PBEsol gives a substitutional Fe impurity at the Nb site in B-Nb₂O₅ (1 in 8) a total spin magnetic moment of the cell of 3 μB and a maximum atom-resolved spin moment of 1.874 μB. vdW-DF-C09 gives a neutral O vacancy in tetragonal IrRb₂CsO₄ (I4̄m2) (32-atom cell) (remark: doubtful: the moment doesn't fit the electron count, so bands are partly filled on this k-mesh) a total spin magnetic moment of the cell of 7.785 μB and a maximum atom-resolved spin moment of 1.152 μB. LDA predicts that Pb substituting for Al (site 3 of 4) in GaAlP2 (P3m1) (1 in 16) (remark: doubtful: the moment doesn't fit the electron count, so bands are partly filled on this k-mesh) has a total spin magnetic moment of the cell of 0.556 μB and a maximum atom-resolved spin moment of 0.097 μB. PBEsol gives a substitutional F impurity at the O site (site 4 of 5) in orthorhombic TiAlScO₅ (Cmc2₁) (1 in 30) a total spin magnetic moment of the cell of 1 μB and a maximum atom-resolved spin moment of 0.423 μB.